## clean (111) surface of platinum, one impact of a neutral 14.3 eV Xe atom, incidence angle 45° from the surface normal, impact parameters 1.30 and 0.93 Å to two top-layer Pt atoms, slab at 0 K, at peak force on the projectile
r²SCAN+rVV10 on r²SCAN geometries results
remark: not checked against measurements; one trajectory, not a mean
potential energy V (zero for the slab at rest with the projectile far away): 5.16 eV